r²SCAN run on YAG (Y3Al5O12) (Ia-3d), C on Y's site finished: Bader charge of the C atom in charge state +1 = 2.36 e, Bader charge of the C atom in charge state 0 = 1.64 e, Bader charge of the C atom in charge state -1 = 1.13 e, Bader charge of the C atom in charge state -2 = 0.52 e, Bader charge of the C atom in charge state -3 = -0.10 e
r²SCAN run on rhombohedral BaTiO₃, C incorporated on the O sublattice finished: Bader charge of the C atom in charge state +6 = 2.24 e, Bader charge of the C atom in charge state +4 = 1.18 e, Bader charge of the C atom in charge state 0 = -1.07 e, Bader charge of the C atom in charge state -2 = -1.53 e
r²SCAN run on B-Nb₂O₅ (C2/c), C incorporated on the O sublattice, Wyckoff position 8f, coordinated by 2 Nb at 1.94 Å on average finished: Bader charge of the C atom in charge state +6 = 2.39 e, Bader charge of the C atom in charge state +1 = 0.20 e, Bader charge of the C atom in charge state -2 = -1.16 e
r²SCAN run on YAl3N4 (Cm), C on N's site, an ordered alloy, on the 2a site with 2 Al + 2 Y neighbours at a mean 1.99 Å (remark: this charge state isn't settled; may be far off, from a poor partition) finished: Bader charge of the C atom in charge state +4 = 0.60 e, Bader charge of the C atom in charge state +3 = 0.44 e, Bader charge of the C atom in charge state +2 = -1.18 e, Bader charge of the C atom in charge state 0 = -2.06 e, Bader charge of the C atom in charge state -1 = -2.52 e